With DFT-r2SCAN, we obtain for CoSi2 (Fm-3m) (fluorite-type structure, in tension along [100], other stresses relaxed) (remark: run without spin, though a magnetic state lies lower at the highest stress; past the first instability in r2SCAN) a length of the most stretched Si–Si bond at 30% tensile strain of 3.453 angstrom, a length of the most stretched Si–Si bond at 32.5% tensile strain of 3.520 angstrom, a length of the most stretched Si–Si bond at 35% tensile strain of 3.586 angstrom, a length of the most stretched Si–Si bond at 37.5% tensile strain of 3.653 angstrom, a length of the most stretched Si–Si bond at 40% tensile strain of 3.719 angstrom and a length of the most stretched Si–Si bond at 42.5% tensile strain of 3.785 angstrom.